## D019 YMg₃
DFT-PBEsol results
C33: 90.15 GPa
C44: 19.37 GPa
ν (Hill average): 0.286
longitudinal wave speed cL in a polycrystal: 5.074 km s⁻¹
S-wave velocity of the polycrystalline material: 2.775 km s⁻¹
elastic Debye temperature θD: 317.5 K

## Ba₂Mg₃Si in R-3m
DFT-PBEsol results
C33: 53.43 GPa
C44: 20.17 GPa
direction-averaged Drude plasma frequency: 3.608 eV
intraband plasma energy for polarisation parallel to the basal plane: 2.941 eV
intraband plasma frequency ωp (E ∥ c): 4.665 eV
product of resistivity and electron mean free path, averaged over directions: 19.95 10⁻¹⁶ Ω m²